Crystal; Space group; Case; Functional; Remark; Result
4H-SiC; -; complex of a Si monovacancy and P replacing C (V_Si–P_C), lowest-energy structure taken separately for each charge; DD-r2SCAN; not checked against measurements; "min eig(Pij), elastic dipole tensor, q = -3, EF − E_VBM = 0 (positive for expansion) 13.9 eV; intermediate principal component of the defect elastic dipole in charge state -3, Fermi energy at the valence-band maximum, positive for a defect that expands the host 15.7 eV; P_max(q = -3, EF = E_VBM), largest eigenvalue of the elastic dipole tensor (positive = expansion) 15.7 eV"
wurtzite AlN; P63mc; interstitial Al, in its lowest form at each charge; DFT (r2SCAN); not checked against measurements; "lowest eigenvalue of the elastic dipole tensor in charge state 0 (positive for lattice expansion) 12.8 eV; middle principal value of the elastic dipole tensor Pij at q = 0 (positive = expands the crystal) 18.4 eV; elastic dipole tensor, max. principal value (q = 0, > 0 for expansion) 42.6 eV"
beta-Si3N4; -; interstitial Cr atom (Cr_i), at the global minimum of its migration energy profile; hybrid DFT (HSE06); "the supercell may bias an open shell's anisotropy; not checked against measurements"; "min eig(Pij), elastic dipole tensor, q = +1, EF − E_VBM = 0 (positive for expansion) 1.8 eV; intermediate principal component of the defect elastic dipole in charge state +1, Fermi energy at the valence-band maximum, positive for a defect that expands the host 6.6 eV; P_max(q = +1, EF = E_VBM), largest eigenvalue of the elastic dipole tensor (positive = expansion) 6.6 eV"
diamond cubic Si; Fd-3m; B on Si's site next to N on Si's site, in its lowest form at each charge; hybrid DFT (HSE06); -; "lowest eigenvalue of the elastic dipole tensor in charge state 0 (positive for lattice expansion) -24.9 eV; middle principal value of the elastic dipole tensor Pij at q = 0 (positive = expands the crystal) -24.9 eV; elastic dipole tensor, max. principal value (q = 0, > 0 for expansion) -3.9 eV"
α-Al2O3; R-3c, No. 167; C replacing O (C_O), lowest-energy structure taken separately for each charge; DD-r2SCAN; "the supercell may bias an open shell's anisotropy; not checked against measurements"; "min eig(Pij), elastic dipole tensor, q = -1, EF − E_VBM = 0 (positive for expansion) 3.3 eV; intermediate principal component of the defect elastic dipole in charge state -1, Fermi energy at the valence-band maximum, positive for a defect that expands the host 15.7 eV; P_max(q = -1, EF = E_VBM), largest eigenvalue of the elastic dipole tensor (positive = expansion) 17.0 eV"
baddeleyite-type HfO2; -; complex of an interstitial H atom and an interstitial H atom (H_i–H_i), lowest-energy structure taken separately for each charge; DD-r2SCAN; "the pair may not be bound; not checked against measurements"; "min eig(Pij), elastic dipole tensor, q = +2, EF − E_VBM = 0 (positive for expansion) -4.7 eV; intermediate principal component of the defect elastic dipole in charge state +2, Fermi energy at the valence-band maximum, positive for a defect that expands the host 1.0 eV; P_max(q = +2, EF = E_VBM), largest eigenvalue of the elastic dipole tensor (positive = expansion) 11.7 eV"
quartz (SiO2); P3221, No. 154; interstitial C atom (C_i), lowest-energy structure taken separately for each charge; hybrid DFT (HSE06); not checked against measurements; "min eig(Pij), elastic dipole tensor, q = -2, EF − E_VBM = 0 (positive for expansion) -9.0 eV; intermediate principal component of the defect elastic dipole in charge state -2, Fermi energy at the valence-band maximum, positive for a defect that expands the host 3.6 eV; P_max(q = -2, EF = E_VBM), largest eigenvalue of the elastic dipole tensor (positive = expansion) 6.3 eV"
wurtzite GaN; P63mc; interstitial S, in the lowest form on its migration path; DFT (r2SCAN); "a rival form or path lies close; not checked against measurements"; "lowest eigenvalue of the elastic dipole tensor in charge state 0 (positive for lattice expansion) 19.4 eV; middle principal value of the elastic dipole tensor Pij at q = 0 (positive = expands the crystal) 23.8 eV; elastic dipole tensor, max. principal value (q = 0, > 0 for expansion) 32.2 eV"
diamond-cubic Ge; Fd-3m; As on Ge's site next to B on Ge's site, in its lowest form at each charge; DFT (r2SCAN); -; "lowest eigenvalue of the elastic dipole tensor in charge state 0 (positive for lattice expansion) -9.6 eV; middle principal value of the elastic dipole tensor Pij at q = 0 (positive = expands the crystal) -9.6 eV; elastic dipole tensor, max. principal value (q = 0, > 0 for expansion) -9.3 eV"
InGaZnO4; P2/m, No. 10; interstitial Pt atom (Pt_i), ordered cations, minimum-energy point on the diffusion path; DFT (PBEsol); "a rival form or path lies close; not checked against measurements"; "min eig(Pij), elastic dipole tensor, q = +2, EF − E_VBM = 0 (positive for expansion) 18.7 eV; intermediate principal component of the defect elastic dipole in charge state +2, Fermi energy at the valence-band maximum, positive for a defect that expands the host 23.6 eV; P_max(q = +2, EF = E_VBM), largest eigenvalue of the elastic dipole tensor (positive = expansion) 32.6 eV"
β-Ga2O3; C2/m; F on O's site next to a vacancy of O, in the lowest form on its migration path; hybrid DFT (HSE06); "the pair may not be bound; a rival form or path lies close; not checked against measurements"; "min eig(Pij), elastic dipole tensor, q = +3, EF − E_VBM = 0 (positive for expansion) 4.8 eV; intermediate principal component of the defect elastic dipole in charge state +3, Fermi energy at the valence-band maximum, positive for a defect that expands the host 9.8 eV; P_max(q = +3, EF = E_VBM), largest eigenvalue of the elastic dipole tensor (positive = expansion) 14.1 eV"